Simulation summary

With r2SCAN with hybrid band edges, we obtain for the amorphous MgSrO2/4H-SiC interface (remark: a learned potential made the glass; this method failed a lab check: barrier for electrons) an electron tunneling barrier of -0.439 eV.
Calculations on the amorphous P0.6Zr0.4O2.3/4H-SiC interface with r2SCAN with hybrid band edges (remark: a learned potential made the glass; this method failed a lab check: barrier for electrons) yield an electron tunneling barrier of 2.052 eV.
Calculations on CuZn (110) bonded to magnesium oxide (110) with r2SCAN+rVV10 with HSE06 band edges yield an n-type Schottky barrier of 3.17 eV.
With r2SCAN with HSE06 band edges, we obtain for an Ag3Sb/cadmium telluride (001) Schottky contact (remark: this method failed its lab check) an n-type Schottky barrier of 0.65 eV and a p-type Schottky barrier of 0.59 eV.
With r2SCAN with HSE06 band edges, we obtain for MgAu on diamond(110) (remark: this method failed its lab check) an n-type Schottky barrier of 4.03 eV and a p-type Schottky barrier of 1.27 eV.
With r2SCAN+rVV10 with HSE06 band edges, we obtain for monolayer molybdenum disulfide/ruthenium dioxide (110) (remark: this method failed a lab check: a barrier's change between two contacts, against spectra) an n-type Schottky barrier of 1.158 eV and a p-type Schottky barrier of 0.919 eV.
Calculations on CuMnAs (110) on a 4H silicon carbide (0001)A substrate with r2SCAN+rVV10 with HSE06 band edges (remark: this method failed a lab check: a barrier's change between two metals on one substrate) yield an n-type Schottky barrier of 1.59 eV and a p-type Schottky barrier of 1.55 eV.
Calculations on titanium monoboride (001) on a zinc gallate (100) substrate with r2SCAN+rVV10 with HSE06 band edges (remark: this method failed a lab check: a barrier's change between two metals on one substrate) yield an n-type Schottky barrier of 0.30 eV and a p-type Schottky barrier of 4.12 eV.
With r2SCAN with HSE06 band edges, we obtain for a dizirconium silicide/silicon (111) Schottky contact, with P segregation (remark: this method failed its lab check) an n-type Schottky barrier of 0.25 eV and a p-type Schottky barrier of 0.87 eV.
Calculations on LaRu2 (100) on an antimony selenide (100) substrate with r2SCAN+rVV10 with HSE06 band edges (remark: this method failed a lab check: a barrier's change between two metals on one substrate) yield an n-type Schottky barrier of 0.75 eV and a p-type Schottky barrier of 0.59 eV.
With r2SCAN+rVV10 with HSE06 band edges, we obtain for yttrium monosilicide (010) on a CuScS2 (11-20) substrate (remark: this method failed a lab check: a barrier's change between two metals on one substrate) an n-type Schottky barrier of 0.36 eV and a p-type Schottky barrier of 1.49 eV.
With r2SCAN+rVV10 with HSE06 band edges, we obtain for monolayer titanium trisulfide/gold (100) (remark: this method failed a lab check: a barrier's change between two contacts, against spectra) an n-type Schottky barrier of 0.258 eV and a p-type Schottky barrier of 0.857 eV.
With r2SCAN with HSE06 band edges, we obtain for a ZrRu2/cadmium sulfide (10-10) Schottky contact (remark: this method failed its lab check) an n-type Schottky barrier of 0.05 eV and a p-type Schottky barrier of 2.11 eV.
Calculations on a hafnium digermanide/3C-SiC (100) Schottky contact with r2SCAN with HSE06 band edges (remark: this method failed its lab check) yield an n-type Schottky barrier of 0.44 eV and a p-type Schottky barrier of 1.78 eV.
With r2SCAN with HSE06 band edges, we obtain for a TiRh3/Ga2AsP (001) Schottky contact (remark: this method failed its lab check) an n-type Schottky barrier of 1.13 eV and a p-type Schottky barrier of 0.67 eV.
Calculations on FeAl6 (001) on a hexagonal cadmium selenide (10-10) substrate with r2SCAN+rVV10 with HSE06 band edges (remark: this method failed a lab check: a barrier's change between two metals on one substrate) yield an n-type Schottky barrier of -0.30 eV and a p-type Schottky barrier of 1.76 eV.
Calculations on copper dialuminide (110) on a tungsten diselenide (0001) substrate with r2SCAN+rVV10 with HSE06 band edges (remark: this method failed a lab check: a barrier's change between two metals on one substrate) yield an n-type Schottky barrier of 0.67 eV and a p-type Schottky barrier of 0.74 eV.
With r2SCAN+rVV10 with HSE06 band edges, we obtain for iridium (111) bonded to yttrium fluoride (010) an n-type Schottky barrier of 4.83 eV.
With r2SCAN+rVV10 with HSE06 band edges, we obtain for gold (111) on a cadmium bromide (0001) [4H polytype] substrate (remark: this method failed a lab check: a barrier's change between two metals on one substrate) an n-type Schottky barrier of 0.72 eV and a p-type Schottky barrier of 3.17 eV.
With r2SCAN with HSE06 band edges, we obtain for a dicobalt silicide/silicon (110) Schottky contact, with Al segregation (remark: this method failed its lab check) an n-type Schottky barrier of 0.57 eV and a p-type Schottky barrier of 0.55 eV.
With r2SCAN with HSE06 band edges, we obtain for RhSi on InAlAs2(110) (remark: this method failed a lab check: a barrier's change between two contacts on one III–V crystal; this method failed a lab check: a barrier's change between two nitrides or other such compounds on Si or Ge) an n-type Schottky barrier of 0.57 eV and a p-type Schottky barrier of 0.79 eV.
Calculations on a BeCu/beryllium telluride (110) Schottky contact with r2SCAN with HSE06 band edges (remark: this method failed its lab check) yield an n-type Schottky barrier of 1.46 eV and a p-type Schottky barrier of 0.95 eV.
Calculations on monolayer α-In2Se3 (tetrahedral In down) on Au(100) with r2SCAN+rVV10 with HSE06 band edges (remark: this method failed a lab check: a barrier's change between two contacts, against spectra) yield an n-type Schottky barrier of 0.42 eV and a p-type Schottky barrier of 1.117 eV.
Calculations on a titanium silicon carbide/germanium (111) Schottky contact with r2SCAN with HSE06 band edges (remark: this method failed its lab check) yield an n-type Schottky barrier of 0.47 eV and a p-type Schottky barrier of 0.18 eV.